At the PBE level, RuMo (space group No. 187) (ε_biax = +1.2% in the (0001) plane) shows a DOS within ~0.2 eV of EF of 0.998 states/eV per atom, a Fermi velocity averaged over the Fermi surface of 4.662 10⁵ m/s, an E_strain of 7.619 meV/atom and a mean in-plane normal stress in the tension-positive convention of 6.211 GPa.

According to LDA, RuNb (space group No. 166) has a DOS within ~0.2 eV of EF of 1.241 states/eV per atom and a Fermi velocity averaged over the Fermi surface of 4.356 10⁵ m/s.

According to PBE, CdPd₅As (space group No. 123) (uniaxial [001] strain of -2.25%) has a DOS within ~0.2 eV of EF of 0.366 states/eV per atom, an E_strain of 2.941 meV/atom and a uniaxial stress (tension positive) of -2.672 GPa.

According to LDA, Bi₆YNa (space group No. 123) (external pressure of 6 GPa) has a DOS within ~0.2 eV of EF of 0.447 states/eV per atom.

At the revTPSS level, MnFe2 (space group P-3m1) (+0.75% biaxial strain in the (10-10) plane) shows a DOS within ~0.2 eV of EF of 1.050 states/eV per atom, a Fermi velocity averaged over the Fermi surface of 3.087 10⁵ m/s, a spin polarization near the Fermi level of 52.07 % and a largest atomic spin magnetic moment of 2.098 Bohr magnetons.

According to PBEsol, orthorhombic copper germanide has a DOS within ~0.2 eV of EF of 0.276 states/eV per atom.

At the PBEsol level, lanthanum ferrite (space group No. 74) (external pressure of 3 GPa) (remark: doubtful) shows a DOS within ~0.2 eV of EF of 0.555 states/eV per atom.

At the PBE level, Sb₂VFeO₆ (space group No. 146) (remark: not the ground state) shows a DOS within ~0.2 eV of EF of 0.762 states/eV per atom, a spin polarization near the Fermi level of 25.47 % and a largest atomic spin magnetic moment of 3.651 Bohr magnetons.

At the PBE level, MnP-type NiSi (space group Pnma) (+3% shear strain between [010] and [100]) shows a DOS within ~0.2 eV of EF of 0.265 states/eV per atom.

According to rev-vdW-DF2, TiReTe4 (space group P-6m2) has a DOS within ~0.2 eV of EF of 0.704 states/eV per atom and a spin polarization near the Fermi level of 0.99 %.

According to PBEsol, InBP₂ (space group No. 156) (uniaxial [0001] strain of +2%) has a DOS within ~0.2 eV of EF of 0.184 states/eV per atom, a Fermi velocity averaged over the Fermi surface of 4.173 10⁵ m/s, an E_strain of 4.907 meV/atom and a uniaxial stress (tension positive) of 4.160 GPa.

According to GFN1-xTB (tight binding), GeSi₃C₃Sn (space group No. 156) (uniaxial [11̄00] strain of -1%) has a DOS within ~0.2 eV of EF of 0.135 states/eV per atom, an E_strain of 1.173 meV/atom and a uniaxial stress (tension positive) of -1.855 GPa.

At the PBEsol level, WGeSi (space group No. 107) shows a DOS within ~0.2 eV of EF of 0.177 states/eV per atom and a Fermi velocity averaged over the Fermi surface of 4.765 10⁵ m/s.

According to r²SCAN+D3(BJ), ZnCuO₂ (space group No. 156) has a DOS within ~0.2 eV of EF of 0.633 states/eV per atom and a Fermi velocity averaged over the Fermi surface of 2.257 10⁵ m/s.

According to rev-vdW-DF2, GeWS₃Se (space group No. 156) (external pressure of 3 GPa) has a DOS within ~0.2 eV of EF of 0.326 states/eV per atom.

According to r²SCAN, θ-tantalum nitride has a DOS within ~0.2 eV of EF of 0.034 states/eV per atom.

At the PBE+rVV10L level, a two-dimensional crystal of WVS₂Se₂ (remark: doubtful: the average over energy may be far from the value at the Fermi level itself, and can even change the other way) shows a DOS within ~0.2 eV of EF of 0.470 states/eV per atom.

At the rev-vdW-DF2 level, Nb₂WV₂C₅ (space group No. 166) shows a DOS within ~0.2 eV of EF of 0.525 states/eV per atom.

At the LDA level, GaZn₃Ni₃Sb (space group No. 38) (external pressure of 8 GPa) shows a DOS within ~0.2 eV of EF of 0.373 states/eV per atom.

According to PBE, AlAuO₂ (space group No. 156) (remark: doubtful) has a DOS within ~0.2 eV of EF of 0.425 states/eV per atom.

At the r²SCAN level, ordered Si₀.₅Sn₀.₅ (space group No. 8) shows a DOS within ~0.2 eV of EF of 0.037 states/eV per atom.

According to LDA, Nb₂Hf₃N₅ (space group No. 166) (external pressure of 3 GPa) has a DOS within ~0.2 eV of EF of 0.323 states/eV per atom.

At the LDA level, Sn₄CuAu₃ (space group No. 10) (uniaxial [001] strain of -3%) shows a DOS within ~0.2 eV of EF of 0.308 states/eV per atom, an E_strain of 4.591 meV/atom and a uniaxial stress (tension positive) of -2.517 GPa.

At the r²SCAN+rVV10 level, AlMo (space group No. 166) shows a DOS within ~0.2 eV of EF of 0.589 states/eV per atom and a Fermi velocity averaged over the Fermi surface of 6.149 10⁵ m/s.

At the LDA level, IrGe (space group No. 62) shows a DOS within ~0.2 eV of EF of 0.542 states/eV per atom.

At the r²SCAN+rVV10 level, Nb₂VHfN₄ (space group No. 10) (remark: doubtful: the run may have ended in a false, metastable or unconverged electronic or spin state) shows a DOS within ~0.2 eV of EF of 0.526 states/eV per atom and a largest atomic spin magnetic moment of 0.036 Bohr magnetons.

According to r²SCAN, AlNiReLu (space group No. 216) has a DOS within ~0.2 eV of EF of 0.754 states/eV per atom.

At the LDA level, MoTiSi (space group No. 156) shows a DOS within ~0.2 eV of EF of 0.632 states/eV per atom and a Fermi velocity averaged over the Fermi surface of 3.182 10⁵ m/s.

According to LDA, CdIn₂ (space group No. 139) has a DOS within ~0.2 eV of EF of 0.422 states/eV per atom.

According to PBE, Se (space group C2/m) (remark: doubtful: the k-mesh, or the interpolation on it, may be too coarse) has a DOS within ~0.2 eV of EF of 0.173 states/eV per atom and a Fermi velocity averaged over the Fermi surface of 5.889 10⁵ m/s.

At the r²SCAN+D3(BJ) level, indium bismuthide (space group No. 129) (uniaxial [001] strain of +1.2%) shows a DOS within ~0.2 eV of EF of 0.247 states/eV per atom and a Fermi velocity averaged over the Fermi surface of 6.866 10⁵ m/s.

At the r²SCAN+rVV10 level, Mn6PtNiN2 (space group P4/mmm) (-2.4% biaxial strain in the (001) plane) shows a DOS within ~0.2 eV of EF of 1.141 states/eV per atom, an E_strain of 27.91 meV/atom and a mean in-plane normal stress in the tension-positive convention of -19.24 GPa.